{"compound": "hydroxylated monoclinic HfO2(-111), with 2.3 terminal OH and 2.3 bridging OH per nm²", "system": "bis(ethylcyclopentadienyl)ruthenium adsorbed on a full inhibitor layer of aniline (bound by aniline + OH* → C6H6N* + H2O; 4.6 per nm²), 1.31 nm² cell, gas at 10 Pa", "method": "transition-state theory on rev-vdW-DF2//r2SCAN+rVV10", "remark": "not checked against measurements; with estimated vibrations", "log10 of the equilibrium site occupancy (fraction of sites) by the intact molecule at 250 °C, neglecting reactions": -9.9}